We ran r2SCAN on LiHo<sub>4</sub>Ge<sub>4</sub> (space group #62) and found that its mean atoms-in-molecules (AIM) charge on Li is 0.86 e, its mean atoms-in-molecules (AIM) charge on Ho is 1.49 e and its mean atoms-in-molecules (AIM) charge on Ge is -1.71 e. We ran r2SCAN on Sc<sub>5</sub>Sb<sub>4</sub>S (space group #139) and found that its ω<sub>p</sub> is 2.71 eV, its root-mean-square Fermi velocity is 5.03 ×10⁵ m/s, its ρ<sub>0λ</sub> product is 34.4 ×10⁻¹⁶ Ω m², its lowest free-carrier plasma energy is 1.97 eV, its ħω_p (max) is 3.02 eV and its figure of merit ρλ along the optimal transport axis is 28.3 ×10⁻¹⁶ Ω m². We ran r2SCAN on Ni<sub>3</sub>In (space group #59) and found that its maximum spin moment within an atomic sphere is 0.40 μB. When EuThTe6 (space group Amm2) is calculated with r2SCAN+rVV10, the magnetization M is 0.82 Bohr magnetons per atom.